formula, symmetry, case, theory, remark, result
α-cristobalite SiO2(101) with 4.9 single silanols per nm², -, "band of the Si-C stretch of CH3 bonded to Si (mixed with the skeletal bend at Si bonded to C, two N and O; one mode per cell) at the reacting site after the step O-H* + SiMe2(NMe2)2 → O-SiMe(NMe2)2* + CH4, 1.6 nm² cell", GGA-PBEsol, such values missed their lab check in r2SCAN+rVV10; the product may have lower forms, harm. freq. 750 cm-1
the reaction Mo(CH2CHCH2)4(g) + 12 O2(g) → Mo(s) + 12 CO2(g) + 10 H2(g), -, -, optB88-vdW//rev-vdW-DF2, "this method missed its lab check, putting depositions too far uphill", reaction energy without zero-point or thermal corrections -48.01 eV; reaction free energy at 200 °C with each gas at 1 bar -54.58 eV; reaction free energy at 300 °C with each gas at 1 bar -55.64 eV; reaction free energy at 400 °C with each gas at 1 bar -56.73 eV
gaseous HfCp(OH), -, name: (cyclopentadienyl)(hydroxo)hafnium, B2GP-PLYP-D3(BJ)//ωB97X-D3(BJ), not checked against measurements, IE_v 6.22 eV; adiabatic IE 5.99 eV
V_O + N near the interface of a-Al2O3 on a-InGa3Zn2O8, -, at a depth of 0.3 Å in amorphous InGa3Zn2O8 from interface 1, HISS, one site in one model; the glass itself may hold the carrier; includes a wider rearrangement of the stack; the same calculation in HSE06 missed its lab check, (+2/0) charge transition level above the VBM of amorphous InGa3Zn2O8 2.84 eV
the aqueous cleavage of the Al-N bond of Al(OH)2(H2O)-NHAl(OH)2(H2O) (a cluster model of AlN) by HCl, -, "3 further explicit waters, etchant at 1 mol/L, its parts already together, a path on which the metal first binds the new group", ωB97M-V/C-PCM//B3LYP-D4, "this method missed its lab check; includes the metal's uptake of water; the metal may hold too few waters; forms with a further bridge, which can be much lower, were left out", "relative Gibbs energy of the pre-reactive complex (25 °C, separated reactants as zero) -44.2 kJ mol⁻¹; first transition-state free energy referenced to the reactants at infinite separation (aluminum–chlorine bond formation, 25 °C) -16.8 kJ mol⁻¹; G_rel of the intermediate after coordination of a new non-water ligand to the metal and before bond cleavage (25 °C, reference: separated reactants) -28.1 kJ mol⁻¹; Gibbs free energy of TS2 (Al–N bond cleavage) relative to the separated reactants at 25 °C -1.9 kJ mol⁻¹; product-complex free energy at 25 °C, referenced to the free reactants -68.4 kJ mol⁻¹"
Mg4Rh7As6, Im-3m, r²SCAN geometry, r2SCAN + SOC + Boltzmann transport with a constant relaxation time, the same calculation in r2SCAN missed its lab check on Hall coefficients for a constant mean free path, ordinary low-field Hall coefficient R_H at 295 K (negative for electrons) 5.62 ×10⁻¹⁰ m³/C
hydrolytic cleavage of the tungsten–oxygen bond of the WO3 model compound WO2(OH)-OWO2OH by H2O in an aqueous medium, -, "extra explicit H2O: 3, medium: pure water, reaction: hydrolysis", LC-ωPBE-D3(BJ)/SMD//B3LYP-D4, "this method missed its lab check; includes the metal's uptake of water; the metal may hold too few waters; forms with a further bridge, which can be much lower, were left out", "relative Gibbs energy of the pre-reactive complex (25 °C, separated reactants as zero) -38.7 kJ mol⁻¹; ΔG_TS relative to the free reactants for W–O bond scission at 25 °C 11.5 kJ mol⁻¹; product-complex free energy at 25 °C, referenced to the free reactants 0.3 kJ mol⁻¹"
CH3Cl(a) → CH3(a) + Cl(a) on the W(110) facet, -, -, RPBE//rev-vdW-DF2, a structure isn't fully relaxed, "E_a from the adsorbed reactant 0.44 eV; transition-state level on the energy profile, with the gas-phase reactant as zero 0.37 eV"
pair of neutral Nb and Sn atoms in vacuum, -, "screened-to-unscreened ratio of the internuclear potential, for the lowest state found", scalar-relativistic r2SCAN, not checked against measurements, screening function φ(2.4 Å) -0.000134
amorphous Ta2O5 with 4.7 OH per nm², -, "MoO2Cl2 adsorbed on a full inhibitor layer of ethanol (bound by EtOH + OH* → C2H5O* + H2O; 4.7 per nm²), less one molecule per cell,, 1.27 nm² cell, gas at 10 Pa", transition-state theory on rev-vdW-DF2//r2SCAN+rVV10, not checked against measurements; one patch of a glass that a learned potential made; the slab has a lower form; with estimated vibrations, "log10 of the equilibrium fractional coverage by the intact molecule at 400 °C, ignoring reactions -8.0"
4H-SiC, -, "Al interstitial, in the lowest-energy configuration along its migration path", GGA-PBEsol, not checked against measurements, Ω_rel for q = +3 with E_F at the valence-band maximum 11.8 Å3; relaxation volume in charge state +3 with the Fermi level at the conduction band minimum 12.3 Å3
an isolated pair of neutral Al and Cu atoms, -, "lowest electronic state found, classical scattering by the repulsive part of the potential, by centre-of-mass energy", scalar-relativistic MP2, not checked against measurements, transport cross section at 100 eV 2.85 Å²; transport cross section at 300 eV 1.73 Å²; transport cross section at 1000 eV 0.844 Å²; transport cross section at 3000 eV 0.389 Å²
beta-Ga2O3, C2/m, "Cu substitutional on Ga, Ga_oct site, q = 0, total spin moment 2 μ_B per defect, 1×10²⁰ defects cm⁻³", PBEsol (partly with r2SCAN force constants) + T-matrix and Boltzmann transport, the same calculation in r2SCAN missed its lab check; leaves out scattering by the defect's spin or reorientation, ⟨τ_ph-def⁻¹⟩ at 1.5 THz 0.35 ns⁻¹; ⟨τ_ph-def⁻¹⟩ at 2 THz 1.1 ns⁻¹; ⟨τ_ph-def⁻¹⟩ at 3 THz 3.9 ns⁻¹; ⟨τ_ph-def⁻¹⟩ at 4 THz 20 ns⁻¹; ⟨τ_ph-def⁻¹⟩ at 6 THz 28 ns⁻¹
N vacancy near the interface of SiO2 on Si3N4, -, "interface 1, depth 1.1 Å into a-SiO2, 3 silicon neighbors", HISS, one site in one model; shallow levels aren't counted; the defect moves or rebonds away from this site; probably a metastable form, equilibrium charge state for E_F = E_VBM of a-Si3N4 1 e; stable charge state at the CBM of amorphous Si3N4 -1 e
the reaction CH3CH(CH3)NC(CH3)N* → CH3C(CH3)NC(CH3)N* + H* on Al/Ni-terminated NiAl(110), -, -, optB88-vdW//rev-vdW-DF2, the same calculation in rev-vdW-DF2 missed its lab check, E_a from the adsorbed reactant 1.11 eV
gaseous MoOI4, -, at 10 Pa with 100 Pa N2 as the bath gas, unimolecular rate theory on ωB97M(2)//PBE0-D3(BJ), the same calculation in ωB97M-V missed its lab check on main-group rates, decadic logarithm of the maximum total rate coefficient for single-step unimolecular decomposition in s⁻¹ at 100 °C 4.2; decadic logarithm of the maximum total rate coefficient for single-step unimolecular decomposition in s⁻¹ at 200 °C 5.3; decadic logarithm of the maximum total rate coefficient for single-step unimolecular decomposition in s⁻¹ at 300 °C 5.9; decadic logarithm of the maximum total rate coefficient for single-step unimolecular decomposition in s⁻¹ at 400 °C 6.2